Calculated properties

Q: What does DFT (r2SCAN) give for ScAlRu2 (Fm-3m)?
A: The mean atomic volume is 15 A^3/atom.